Calculated properties

According to GGA-PBE, Mg4SnN4 (P-43m) has an electron effective mass of 0.11 m_0.